* SrCa₂Zn₂ (P4/mbm), Mg incorporated on the Zn sublattice, 1/12 substitution: HSE06 average DOS within approximately ±0.4 eV of the Fermi level 0.621 states/eV per atom
* In₂Al₃PAs₄ (R3m), neutral vacancy on the As sublattice (next to 4 In), 40-atom supercell: r2SCAN mean outward displacement of first-shell atoms from the defect site -0.277 Å, maximum atomic displacement in the host lattice 0.491 Å
* NbMo₃Se₆Te₂ (P3m1), neutral Mo antisite on the Se site (site 4 of 6), 36-atom supercell: MS-B86bl (remark: doubtful: the cells may differ in a second way, such as a distortion that only some of them made, so their differences needn't come from the stated change) average DOS within approximately ±0.4 eV of the Fermi level 0.201 states/eV per atom
* Pd₂AsTe(001) (P2₁/c), 8.6 Å thin film: PBEsol calculated energy gap 0.0 eV